Simulation summary

| Crystal | Symmetry | Functional | Mean electron mass [m_e] |
|---|---|---|---|
| CoRhAs2P2 | Pc | optPBE-vdW | 0.56 |